Calculated properties

compound; case; functional; remark; ¹⁷O NMR quadrupolar coupling parameter C_Q [MHz]
low-density a-InGaZnO4 (ρ = 5.24 g/cm³); O atom (bonded to 2 Ga and 1 Zn at 1.87 to 1.97 Å), sample 1, generated by quenching, no defect introduced; LAK on r2SCAN geometries; "such values missed their lab check; a learned potential made the glass"; 3.58